* Hf on W's site in amorphous Ta40W35Si25, mean over sites: DFT-r2SCAN (remark: not checked against measurements; a learned potential made the glass; only 1 site gave a value; sites were chosen for an easy hop of the host's atom) E$_{b}$(solute–V_W), neighbouring pair, positive for attraction -0.27 eV, migration barrier into a neighboring W vacancy 1.89 eV, difference in vacancy-mediated diffusion activation energy from W self-diffusion, taken as barrier difference less vacancy binding energy -0.61 eV
* Zn on W's site in amorphous Ru46W28N26, mean over sites: DFT-r2SCAN (remark: not checked against measurements; a learned potential made the glass; only 1 site gave a value; sites were chosen for an easy hop of the host's atom) E$_{b}$(solute–V_W), neighbouring pair, positive for attraction -0.85 eV, difference in vacancy-mediated diffusion activation energy from W self-diffusion, taken as barrier difference less vacancy binding energy -0.25 eV